First-principles data

crystal, space group, theory, result
Mo2As3, C2/m, r²SCAN, density 7.93 g/cm³; energy above competing phases -18 meV/atom; cohesive energy 4.27 eV/atom; states at Fermi level 0.36 per eV per atom
Ba2InUO6, Fm-3m, r²SCAN+U, net moment 0.00 μB/atom
NaSrBiO3, #9, HSE, calculated least direct gap 3.91 eV
tungsten ditelluride, #62, r²SCAN+D4, volume 26.6 Å³/atom
NaAcO2, #166, r²SCAN, volume 16.9 Å³/atom
BaZn2P2, I4/mmm, r²SCAN, shear modulus 33.2 GPa; Young's modulus 84 GPa
Sr2ScOsO6, #87, r²SCAN, density 6.59 g/cm³; energy above competing phases -100 meV/atom; cohesive energy 6.07 eV/atom
SrGeF4, Cmcm, r²SCAN, electronic permittivity by r2SCAN 2.54